DFT results

- Cs2AgI [P4/mmm]: PBEsol directionally averaged hole effective mass (harmonic mean) 0.305 m₀, Voigt–Reuss–Hill shear modulus 7.23 GPa, polycrystalline Young's modulus (Hill) 17.77 GPa, c11 20.06 GPa, c12 6.49 GPa
- Ru3TiO8 [Immm]: PBEsol+DMFT calculated VBM–CBM gap 0.00 eV